Calculated properties

MgAgAs-type PtTiGe, neutral Tiᵢ defect, vs. pure elements, 48 atoms/cell | r2SCAN meta-GGA | formation energy 1.26 eV
NbTiC₂(101̄0) (space group R3̄m), 5.4 Å thin film | r2SCAN+rVV10 (remark: doubtful: it includes the strain energy of another functional's geometry) | surface energy 4.13 J/m²
tetragonal KHF₂, Ca_{K} defect, 1/8 substitution | BLYP (remark: doubtful: it includes the strain energy of another functional's geometry) | substitution energy 0.77 eV
EuTe(001) (space group Fm3̄m), 12.7 Å thin film | DFT (PBEsol) (remark: doubtful) | density of states within about 0.2 eV of the Fermi level 0.740 states/eV per atom | spin polarisation near the Fermi level 86.15 %
SrHfBi2Sb4 (space group P4/mmm) | LAK | calculated band gap 0.00 eV
NiCoSi₄(101) (space group P4/mmm), 6.2 Å thin film | DFT (PBE) | work function 5.07 eV
MoNiP (space group P-62m), neutral P-on-Mo antisite, 27-atom cell, from the pure elements | revPBE (remark: doubtful: it includes the strain energy of another functional's geometry) | formation energy 2.43 eV
TiHfO₄(100) (space group Pmn2₁), 3.9 Å thin film | vdW-DF-cx (remark: doubtful: it includes the strain energy of another functional's geometry) | surface energy 0.55 J/m²
baddeleyite-type TiO2 (space group P21/c) | RPBE | calculated band gap 2.25 eV [experiment: TiO2 (anatase, I41/amd): band gap 3.2 eV (bulk value)]
Be₂HgCdS₄(112̄0) (space group P3m1), 7.5 Å thin film | PBE+D3(BJ) (remark: doubtful: it includes the strain energy of another functional's geometry) | surface energy 0.39 J/m²
AlGaSb₂(112̄0) (space group R3m), 13.2 Å thin film | PBEsol+D3 | electron affinity 3.89 eV
Si₇C (space group Amm2), neutral Va_{Si} defect (site 2 of 5), 32-atom cell, Si-rich growth conditions | SevenNet-l3i5 (machine-learned potential) | formation energy 1.11 eV